Calculations on the etch step (*O)3Si(NH2) + HF(g) + NH3(g) → (*O)2SiF(NH2) + *OH + NH3(g) (HF breaking the Si-O back bond, with NH3 as the proton's relay) on α-cristobalite SiO2(101) with 4.9 NH2 per nm² (1.63 nm² slab model) with HSE06-D3(BJ)//r²SCAN+rVV10 with a ωB97M-V cluster correction (remark: not checked against measurements; the surface is metastable, as it has a lower form) yield a simultaneous adsorption energy of both reactant molecules (below zero when bound) of -1.15 eV, an energy of reaction for infinitely separated reactants and products of 0.12 eV and a ΔE (separated reactants → adsorbed products) of -0.23 eV.

Calculations on the etch step (*N)2(*NH)SiBr + HF(g) + H2O(g) → (*N)2(*NH)SiF + HBr(g) + H2O(g) (HF replacing Br, with H2O as the proton's relay) on (0001) face of beta-Si₃N₄ carrying 6.0 NH₂ and 6.0 NH groups per square nanometer (1.50 nm² slab model) with RPBE//r²SCAN+rVV10 (remark: not checked against measurements) yield a simultaneous adsorption energy of both reactant molecules (below zero when bound) of -0.68 eV, an energy of reaction for infinitely separated reactants and products of -0.73 eV, a ΔE (separated reactants → adsorbed products) of -0.93 eV and an E(both gaseous products desorbed) − E(both adsorbed) of 0.20 eV.

Calculations on the etch step (*Si)2SiF2 + HF(g) + H2O(g) → (*Si)SiF3 + *SiH + H2O(g) (HF breaking the Si-Si back bond, with H2O as the proton's relay; once the site has reacted with 1 HF) on Si(111), with one H on each top Si atom (1.15 nm² cell) with ωB97M-V//r²SCAN+rVV10 with a CCSD(T) cluster correction (remark: not checked against measurements) yield a joint adsorption energy of both molecules prior to reaction, with negative values for bound states of -0.66 eV, a reaction energy at infinite separation of both reactants and products of -1.27 eV, a ΔE_rxn (separated reactants → adsorbed products, before desorption) of -1.48 eV and a desorption energy (E_des) of the gas-phase product of 0.21 eV.